Computed values

[HISS] rutile TiO2 (space group P4_2/mnm), V_Ti, net magnetization 1 μB (q = -3), 0 μB (q = -4) (remark: one charge is never the lowest (negative U); depends on the cell's size; the host also self-traps holes; such values missed their lab check): vertical photoionization energy (hole release from charge -3) = 2.71 eV